DFT results

rhombohedral RuNiF6 (R-3) / r2SCAN+U / rms displacement along one axis at 298 K (Ni): 0.085 Å / rms displacement along one axis at 298 K (Ru): 0.077 Å / rms displacement along one axis at 298 K (F): 0.109 Å